TASK run on near-interface oxygen interstitial in SiO2/4H-SiC(11-20), depth 7.4 Å in 4H-SiC (interface 2), coordination 1C+2Si for q = +2, 4Si for q = -2 (remark: one site in one model; shallow levels aren't counted; its depth differs with its charge) finished: thermodynamically stable charge state with EF at the 4H-SiC valence band maximum = 0.00 e, most stable charge state when EF lies at the CBM of 4H-SiC = -2 e